Calculated properties

Pd₂ScF₈ [C2/m] by DFT (r2SCAN) => Drude plasma frequency 1.86 eV, rms Fermi velocity ⟨v_F²⟩^(1/2) 4.12 ×10⁵ m/s, interconnect figure of merit ρλ 58.5 ×10⁻¹⁶ Ω m², smallest principal plasma frequency 0.06 eV, highest plasma frequency ωp in any direction 3.21 eV, product of resistivity and electron mean free path along the most favourable axis 19.5 ×10⁻¹⁶ Ω m²
Ba₂InAl [Imm2] by DFT (r2SCAN) => Drude plasma frequency 3.15 eV, rms Fermi velocity ⟨v_F²⟩^(1/2) 4.56 ×10⁵ m/s, interconnect figure of merit ρλ 23.5 ×10⁻¹⁶ Ω m², smallest principal plasma frequency 2.24 eV, highest plasma frequency ωp in any direction 3.88 eV, product of resistivity and electron mean free path along the most favourable axis 15.8 ×10⁻¹⁶ Ω m²
MnZn₂ [P6/mmm] by DFT (r2SCAN) => Drude plasma frequency 4.09 eV, rms Fermi velocity ⟨v_F²⟩^(1/2) 5.53 ×10⁵ m/s, interconnect figure of merit ρλ 17.4 ×10⁻¹⁶ Ω m², smallest principal plasma frequency 3.90 eV, highest plasma frequency ωp in any direction 4.45 eV, product of resistivity and electron mean free path along the most favourable axis 15.5 ×10⁻¹⁶ Ω m²
CrMnRu₂ [Amm2] by DFT (r2SCAN) => Drude plasma frequency 3.47 eV, rms Fermi velocity ⟨v_F²⟩^(1/2) 3.02 ×10⁵ m/s, interconnect figure of merit ρλ 13.3 ×10⁻¹⁶ Ω m², smallest principal plasma frequency 2.11 eV, highest plasma frequency ωp in any direction 4.00 eV, product of resistivity and electron mean free path along the most favourable axis 9.94 ×10⁻¹⁶ Ω m²
BaLa5S8 [I-4] by DFT (r2SCAN) => Drude plasma frequency 1.43 eV, rms Fermi velocity ⟨v_F²⟩^(1/2) 1.66 ×10⁵ m/s, interconnect figure of merit ρλ 41.7 ×10⁻¹⁶ Ω m², smallest principal plasma frequency 1.36 eV, highest plasma frequency ωp in any direction 1.55 eV, product of resistivity and electron mean free path along the most favourable axis 37.3 ×10⁻¹⁶ Ω m²
La2PdAu2 [C2/m] by DFT (r2SCAN) => Drude plasma frequency 3.06 eV, rms Fermi velocity ⟨v_F²⟩^(1/2) 3.95 ×10⁵ m/s, interconnect figure of merit ρλ 22.7 ×10⁻¹⁶ Ω m², smallest principal plasma frequency 2.42 eV, highest plasma frequency ωp in any direction 3.69 eV, product of resistivity and electron mean free path along the most favourable axis 15.8 ×10⁻¹⁶ Ω m²
ScZnGaSn [Pmmm] by DFT (r2SCAN) => Drude plasma frequency 6.44 eV, rms Fermi velocity ⟨v_F²⟩^(1/2) 8.52 ×10⁵ m/s, interconnect figure of merit ρλ 10.9 ×10⁻¹⁶ Ω m², smallest principal plasma frequency 6.06 eV, highest plasma frequency ωp in any direction 6.73 eV, product of resistivity and electron mean free path along the most favourable axis 9.97 ×10⁻¹⁶ Ω m²
Ti4InC2S [P-6m2] by DFT (r2SCAN) => Drude plasma frequency 2.87 eV, rms Fermi velocity ⟨v_F²⟩^(1/2) 4.08 ×10⁵ m/s, interconnect figure of merit ρλ 25.1 ×10⁻¹⁶ Ω m², smallest principal plasma frequency 2.08 eV, highest plasma frequency ωp in any direction 3.19 eV, product of resistivity and electron mean free path along the most favourable axis 19.8 ×10⁻¹⁶ Ω m²
ZrCo₆Si₄ [P6̄m2] by DFT (r2SCAN) => Drude plasma frequency 1.78 eV, rms Fermi velocity ⟨v_F²⟩^(1/2) 1.78 ×10⁵ m/s, interconnect figure of merit ρλ 30.2 ×10⁻¹⁶ Ω m², smallest principal plasma frequency 1.69 eV, highest plasma frequency ωp in any direction 1.83 eV, product of resistivity and electron mean free path along the most favourable axis 27.9 ×10⁻¹⁶ Ω m²
Y₄NS₂ [R3̄m] by DFT (r2SCAN) => Drude plasma frequency 2.66 eV, rms Fermi velocity ⟨v_F²⟩^(1/2) 4.67 ×10⁵ m/s, interconnect figure of merit ρλ 33.9 ×10⁻¹⁶ Ω m², smallest principal plasma frequency 1.74 eV, highest plasma frequency ωp in any direction 3.01 eV, product of resistivity and electron mean free path along the most favourable axis 26.8 ×10⁻¹⁶ Ω m²
Ta₄ZnAlC₂ [P6̄m2] by DFT (r2SCAN) => Drude plasma frequency 3.79 eV, rms Fermi velocity ⟨v_F²⟩^(1/2) 4.67 ×10⁵ m/s, interconnect figure of merit ρλ 17.3 ×10⁻¹⁶ Ω m², smallest principal plasma frequency 2.76 eV, highest plasma frequency ωp in any direction 4.21 eV, product of resistivity and electron mean free path along the most favourable axis 14.5 ×10⁻¹⁶ Ω m²
Zr6SbN [R-3] by DFT (r2SCAN) => Drude plasma frequency 2.01 eV, rms Fermi velocity ⟨v_F²⟩^(1/2) 2.10 ×10⁵ m/s, interconnect figure of merit ρλ 27.2 ×10⁻¹⁶ Ω m², smallest principal plasma frequency 1.84 eV, highest plasma frequency ωp in any direction 2.31 eV, product of resistivity and electron mean free path along the most favourable axis 21.3 ×10⁻¹⁶ Ω m²
antiperovskite La₃InO [Pm3̄m] by r2SCAN+rVV10 => Drude plasma frequency 3.78 eV, rms Fermi velocity ⟨v_F²⟩^(1/2) 5.30 ×10⁵ m/s, interconnect figure of merit ρλ 18.6 ×10⁻¹⁶ Ω m²
Ca₃Ni₂Zn₂As₄ [P3̄m1] by DFT (r2SCAN) => Drude plasma frequency 3.14 eV, rms Fermi velocity ⟨v_F²⟩^(1/2) 4.64 ×10⁵ m/s, interconnect figure of merit ρλ 26.9 ×10⁻¹⁶ Ω m², smallest principal plasma frequency 0.32 eV, highest plasma frequency ωp in any direction 3.84 eV, product of resistivity and electron mean free path along the most favourable axis 18.0 ×10⁻¹⁶ Ω m²
Y₁₁Pd₄Zn₉ [Cmmm] by DFT (r2SCAN) => Drude plasma frequency 2.84 eV, rms Fermi velocity ⟨v_F²⟩^(1/2) 3.14 ×10⁵ m/s, interconnect figure of merit ρλ 21.1 ×10⁻¹⁶ Ω m², smallest principal plasma frequency 2.12 eV, highest plasma frequency ωp in any direction 3.66 eV, product of resistivity and electron mean free path along the most favourable axis 14.3 ×10⁻¹⁶ Ω m²
TiTa₅Mo₆ [Immm] by DFT (r2SCAN) => Drude plasma frequency 6.79 eV, rms Fermi velocity ⟨v_F²⟩^(1/2) 5.71 ×10⁵ m/s, interconnect figure of merit ρλ 6.95 ×10⁻¹⁶ Ω m², smallest principal plasma frequency 6.32 eV, highest plasma frequency ωp in any direction 7.57 eV, product of resistivity and electron mean free path along the most favourable axis 5.79 ×10⁻¹⁶ Ω m²
CaMg₁₁Pd [C2/m] by DFT (r2SCAN) => Drude plasma frequency 5.07 eV, rms Fermi velocity ⟨v_F²⟩^(1/2) 6.45 ×10⁵ m/s, interconnect figure of merit ρλ 13.5 ×10⁻¹⁶ Ω m², smallest principal plasma frequency 4.94 eV, highest plasma frequency ωp in any direction 5.22 eV, product of resistivity and electron mean free path along the most favourable axis 12.8 ×10⁻¹⁶ Ω m²
PdCu₅Au₄ [P4/mmm] by DFT (r2SCAN) => Drude plasma frequency 7.11 eV, rms Fermi velocity ⟨v_F²⟩^(1/2) 10.2 ×10⁵ m/s, interconnect figure of merit ρλ 10.3 ×10⁻¹⁶ Ω m², smallest principal plasma frequency 7.09 eV, highest plasma frequency ωp in any direction 7.15 eV, product of resistivity and electron mean free path along the most favourable axis 9.72 ×10⁻¹⁶ Ω m²
NbNiAl [Amm2] by DFT (r2SCAN) => Drude plasma frequency 2.31 eV, rms Fermi velocity ⟨v_F²⟩^(1/2) 1.93 ×10⁵ m/s, interconnect figure of merit ρλ 19.2 ×10⁻¹⁶ Ω m², smallest principal plasma frequency 1.74 eV, highest plasma frequency ωp in any direction 2.64 eV, product of resistivity and electron mean free path along the most favourable axis 14.8 ×10⁻¹⁶ Ω m²
Sr₄Nb₃O₁₀ [I4/mmm] by DFT (r2SCAN) => Drude plasma frequency 3.56 eV, rms Fermi velocity ⟨v_F²⟩^(1/2) 5.24 ×10⁵ m/s, interconnect figure of merit ρλ 21.7 ×10⁻¹⁶ Ω m², smallest principal plasma frequency 1.42 eV, highest plasma frequency ωp in any direction 4.24 eV, product of resistivity and electron mean free path along the most favourable axis 16.2 ×10⁻¹⁶ Ω m²
Y₄Rh₂Cu [R3̄m] by DFT (r2SCAN) => Drude plasma frequency 4.14 eV, rms Fermi velocity ⟨v_F²⟩^(1/2) 4.72 ×10⁵ m/s, interconnect figure of merit ρλ 14.1 ×10⁻¹⁶ Ω m², smallest principal plasma frequency 3.92 eV, highest plasma frequency ωp in any direction 4.25 eV, product of resistivity and electron mean free path along the most favourable axis 13.6 ×10⁻¹⁶ Ω m²
LaNiGa3 [I-4m2] by DFT (r2SCAN) => Drude plasma frequency 4.61 eV, rms Fermi velocity ⟨v_F²⟩^(1/2) 5.77 ×10⁵ m/s, interconnect figure of merit ρλ 14.0 ×10⁻¹⁶ Ω m², smallest principal plasma frequency 4.48 eV, highest plasma frequency ωp in any direction 4.86 eV, product of resistivity and electron mean free path along the most favourable axis 12.9 ×10⁻¹⁶ Ω m²
Ni₃B [I4̄] by DFT (r2SCAN) => Drude plasma frequency 2.93 eV, rms Fermi velocity ⟨v_F²⟩^(1/2) 2.14 ×10⁵ m/s, interconnect figure of merit ρλ 13.0 ×10⁻¹⁶ Ω m², smallest principal plasma frequency 2.36 eV, highest plasma frequency ωp in any direction 3.83 eV, product of resistivity and electron mean free path along the most favourable axis 8.36 ×10⁻¹⁶ Ω m²
HfRuIr6 [P4/mmm] by DFT (r2SCAN) => Drude plasma frequency 5.56 eV, rms Fermi velocity ⟨v_F²⟩^(1/2) 4.79 ×10⁵ m/s, interconnect figure of merit ρλ 8.13 ×10⁻¹⁶ Ω m², smallest principal plasma frequency 5.53 eV, highest plasma frequency ωp in any direction 5.57 eV, product of resistivity and electron mean free path along the most favourable axis 8.05 ×10⁻¹⁶ Ω m²